| Formula | Space group | Case | Method | Remark | Result | experimental value |
|---|---|---|---|---|---|---|
| RbKAl2F8 | Cmmm | - | r2SCAN+rVV10 | doubtful | reciprocal of the direction-averaged inverse hole effective mass 3.273 m_e | - |
| ordered Ge₁.₅Si₁.₅N₄ | C2, monoclinic | -3% (100) biaxial strain, out-of-plane dimension fixed | DFT-PBE | - | calculated min. direct gap 3.554 eV | - |
| MnGa2O4 | Fd-3m | - | PET-OMat-S (machine-learned potential) | without LO-TO splitting | highest Γ-point phonon frequency 662 cm-1 | - |
| CuAl | Pm3̄m, cubic | - | DFT-PBEsol | without LO-TO splitting | highest Γ-point phonon frequency 254 cm-1 | - |
| Ho₂O₂S (holmium oxysulfide) | P3̄m1, trigonal | - | DFT-PBEsol | - | average volume per atom 15.9 Å³/atom | - |
| AgInSTe | P1, triclinic | - | PET-OMat-S (machine-learned potential) | - | formation energy per atom -0.35 eV/atom | - |
| TaNb₂N₃ | R32, rhombohedral | biaxially strained by -2% in the (0001) plane | DFT-PBEsol | - | strain energy per atom 22.40 meV per atom; mean in-plane normal stress in the tension-positive convention -17.11 GPa | - |
| MnVO₃ | R3c, rhombohedral | - | DFT (r2SCAN) | doubtful: two programs disagree under PBEsol | net magnetization 1.20 Bohr magnetons per atom | - |
| SnSi₅C₆ | P3m1, trigonal | +3% [112̄0] uniaxial strain, lateral dimensions fixed | HSE06@PBE | - | calculated band gap 1.41 eV | - |
| CdHgTe2 | P-4m2 | - | RPBE | - | average volume per atom 38.3 Å³/atom | - |
| NaSrNbBiO₆ | F4̄3m, cubic | - | DFT (r2SCAN) | - | ρ_calc 5.893 g/cm³; average nearest-neighbor distance ⟨dNN⟩ 2.185 Å; cell length a 8.306 Å; average nearest-neighbor distance at the 12-coordinate Sr site 2.939 Å | - |
| ordered Si₀.₅Sn₀.₅ | Cm, monoclinic | - | DFT-PBEsol | - | average volume per atom 26.7 Å³/atom | - |
| ordered Si₀.₅Ge₀.₅ | P6₃mc, hexagonal | P63mc symmetry prior to optimization | DFT-PBE | - | calculated min. direct gap 0.280 eV | - |
| GaB7N8 | Imm2 | at 1.5 GPa | rev-vdW-DF2 | - | calculated band gap 0.87 eV | - |
| ordered AgTa₀.₅Nb₀.₅O₃ | Amm2, orthorhombic | - | SevenNet-0 (machine-learned potential) | - | shear modulus (VRH average) 13.71 GPa; polycrystalline Young's modulus (Hill) 38.42 GPa | - |
| ordered Mg₀.₂₅Cd₀.₂₅Zn₀.₅O | Amm2, orthorhombic | +2.4% (001) biaxial strain, out-of-plane dimension fixed | DFT-PBE | doubtful | average ε∞ 5.148; n_avg (long-wavelength limit, mean over directions) 2.269 | - |
| AgAlS₂ (silver thioaluminate) | P3m1, trigonal | uniaxial strain ε = -1% along [11̄00] | PBE+D3(BJ) | - | reciprocal of the direction-averaged inverse hole effective mass 0.727 m_e; strain energy per atom 0.659 meV per atom; σ (uniaxial, tension positive) -1.177 GPa | - |
| ordered CdS₀.₅Se₀.₅ | P4̄m2, tetragonal | biaxially strained by -3% in the (001) plane | DFT-PBEsol | without LO-TO splitting | highest Γ-point phonon frequency 264 cm-1 | - |
| Zr3N2 | R-3c | -1% biaxial strain in the (10-10) plane | DFT (r2SCAN) | - | calculated band gap 0.00 eV | - |
| HfZn3 | P63/mmc | - | DFT-PBEsol | - | ρ_calc 10.12 g/cm³; average nearest-neighbor distance ⟨dNN⟩ 2.689 Å; cell length a 5.750 Å; unit-cell edge length c 4.294 Å; average nearest-neighbor distance at the 12-coordinate Hf site 2.821 Å | - |
| ordered Zn₂Ge₀.₅Si₀.₅O₄ | P3m1, trigonal | - | rigid-ion Morse (force field) | - | elastic modulus C44 58.12 GPa; Poisson's ratio (Hill) 0.356; aggregate compressional wave velocity VP 5.505 km/s; shear sound speed (polycrystalline) 2.602 km/s; Debye characteristic temperature from elastic data 395.4 K | - |
| Pb₂Pd₃Al | R3̄m, rhombohedral | - | PET-MAD-S 1.6 (machine-learned potential) | - | shear modulus (VRH average) 22.29 GPa; polycrystalline Young's modulus (Hill) 62.46 GPa; elastic modulus C11 140.6 GPa; elastic modulus C12 78.86 GPa; elastic modulus C13 82.63 GPa; elastic modulus C33 184.2 GPa | - |
| 4H-carborundum | - | +3.6% shear deformation between [112̄0] and [11̄00] | GW (G0W0@PBE) | - | calculated band gap 2.75 eV | unstrained SiC (4H, P63mc): band gap = 3.26 eV (300 K) |
| ordered Zr₀.₅Ti₀.₅Se₂ | - | atomically thin sheet, biaxial in-plane strain ε = +0.8% | DFT-PBE | - | workfunction 5.37 eV | - |